orthorhombic GaCl2F (Pnna) by r2SCAN + SOC → spin splitting ΔE_VB 0.00 meV, valence-band linear Rashba/Dresselhaus spin-splitting coefficient 0.00 eV Å, magnitude of the conduction-band spin splitting 0.00 meV, spin-splitting coefficient α_CB 0.00 eV Å
C6H8N10 (P21/c) by r2SCAN + SOC → spin splitting ΔE_VB 0.00 meV, valence-band linear Rashba/Dresselhaus spin-splitting coefficient 0.00 eV Å, magnitude of the conduction-band spin splitting 0.00 meV, spin-splitting coefficient α_CB 0.00 eV Å
monoclinic TiPtSr2O6 (P21/c) by r2SCAN + SOC → spin splitting ΔE_VB 0.00 meV, valence-band linear Rashba/Dresselhaus spin-splitting coefficient 0.00 eV Å, magnitude of the conduction-band spin splitting 0.00 meV, spin-splitting coefficient α_CB 0.00 eV Å
Hf3TiO8 (I-42m) by r2SCAN + SOC → spin splitting ΔE_VB 0.00 meV, magnitude of the conduction-band spin splitting 0.00 meV
orthorhombic CdRaF4 (Cmc21) by r2SCAN + SOC → spin splitting ΔE_VB 1 meV, valence-band linear Rashba/Dresselhaus spin-splitting coefficient 0.06 eV Å, magnitude of the conduction-band spin splitting 0.00 meV
alpha-Zn2BaAs2 (Pnma) by r2SCAN + SOC → spin splitting ΔE_VB 0.00 meV, valence-band linear Rashba/Dresselhaus spin-splitting coefficient 0.00 eV Å, magnitude of the conduction-band spin splitting 0.00 meV, spin-splitting coefficient α_CB 0.00 eV Å
CsNaF3 (C2/m) by r2SCAN + SOC → spin splitting ΔE_VB 0.00 meV, valence-band linear Rashba/Dresselhaus spin-splitting coefficient 0.00 eV Å, magnitude of the conduction-band spin splitting 0.00 meV, spin-splitting coefficient α_CB 0.00 eV Å
MgSe2 (C2/m) by r2SCAN + SOC → spin splitting ΔE_VB 0.00 meV, valence-band linear Rashba/Dresselhaus spin-splitting coefficient 0.00 eV Å, magnitude of the conduction-band spin splitting 0.00 meV, spin-splitting coefficient α_CB 0.00 eV Å
trigonal GaAgCaF6 (P-31c) by r2SCAN + SOC → spin splitting ΔE_VB 0.00 meV, valence-band linear Rashba/Dresselhaus spin-splitting coefficient 0.00 eV Å, magnitude of the conduction-band spin splitting 0.00 meV, spin-splitting coefficient α_CB 0.00 eV Å
hexagonal potassium antimonide by r2SCAN + SOC → spin splitting ΔE_VB 0.00 meV, valence-band linear Rashba/Dresselhaus spin-splitting coefficient 0.00 eV Å, magnitude of the conduction-band spin splitting 0.00 meV, spin-splitting coefficient α_CB 0.00 eV Å
SrHfN2 (I-42d) by r2SCAN + SOC → spin splitting ΔE_VB 110 meV, magnitude of the conduction-band spin splitting 0.00 meV, spin-splitting coefficient α_CB 0.05 eV Å
CsYGeCl6 (P312) by r2SCAN + SOC → spin splitting ΔE_VB 12 meV, magnitude of the conduction-band spin splitting 97 meV